| crystal | space group | functional | result |
|---|---|---|---|
| monoclinic Sr<sub>3</sub>Hf<sub>2</sub>ZrAs<sub>6</sub> | C2/m, monoclinic | r2SCAN | Im ε<sub>inter</sub> at ħω = 0.5 eV 1.1; Im ε<sub>inter</sub> at ħω = 0.75 eV 0.34; Im ε<sub>inter</sub> at ħω = 1 eV 6.1; Im ε<sub>inter</sub> at ħω = 1.25 eV 20; Im ε<sub>inter</sub> at ħω = 1.5 eV 20; Im ε<sub>inter</sub> at ħω = 2 eV 14 |
| orthorhombic Hf<sub>2</sub>Co<sub>3</sub>Si<sub>4</sub> | Cmce, orthorhombic | r2SCAN | mean Bader charge on hafnium atoms 1.61 e; mean Bader charge on cobalt atoms -0.78 e; mean Bader charge on silicon atoms -0.22 e |
| LaYO2(O2) | Cm | r2SCAN | pressure coefficient of the band gap dE_g/dP 19.8 meV/GPa; computed change in band gap per unit volumetric strain -2.78 eV; computed volume deformation potential of the minimum direct band gap -3.12 eV; incompressibility K 140 GPa |
| Ag2AlSbS4 | P1 | r2SCAN | electron effective mass at 20° from [1−10] 0.49 mₑ; electron effective mass at 12° from [110] 0.76 mₑ; conduction-band effective mass at 5° from the normal to the (001) plane 4.7 mₑ |
| monoclinic Gd<sub>4</sub>CoCl<sub>5</sub> | C2/m, monoclinic | r²SCAN+rVV10 | VB1–VB2 splitting in the spin channel of the VBM 0.39 eV |
| tetragonal K<sub>2</sub>FeP<sub>2</sub>O<sub>7</sub> | P-42<sub>1</sub>m, tetragonal | r²SCAN+U shifted to the HSE06 gap | n(E ⊥ c) at 589 nm 1.57; n (E ∥ c, λ = 589 nm) 1.59 |
| cubic CuCr<sub>4</sub>S<sub>8</sub> | F-43m, cubic | r2SCAN | bulk modulus B<sub>0</sub> 70 GPa |
| AsSeCl | P21/c | r²SCAN+rVV10 | VBM-referenced center of mass of the occupied Cl 3p partial DOS -3.19 eV |